Simulation summary

[r²SCAN+rVV10] CsSmTe2 [R-3m]: mn* parallel to the (001) plane = 0.41 m_0, conduction-band effective mass along c = 0.62 m_0
[r²SCAN+rVV10 shifted to the HSE06 gap] monoclinic CaGa₂Br₈ [C2/m]: refractive index at 589 nm for light polarized along b = 1.82, n(589 nm) at 28° from c = 1.86, real part of the refractive index at 589 nm with the electric field 23° off the a axis = 1.88